Computed values

DFT (PBEsol) run on orthorhombic ordered Mg0.5Cd0.5Te (Amm2, no. 38) finished: volume = 33.7 A^3/atom
SG4 run on C3H9ClSi (P21/m) (remark: doubtful) finished: orientationally averaged effective hole mass (harmonic average) = 2.183 mₑ
HSE06 hybrid DFT run on Ag2Tl (Cmcm) finished: Debye characteristic temperature from elastic data = 149.9 K
r²SCAN+rVV10 run on Xe (P63/mmc) finished: effective mass of electrons = 0.38 mₑ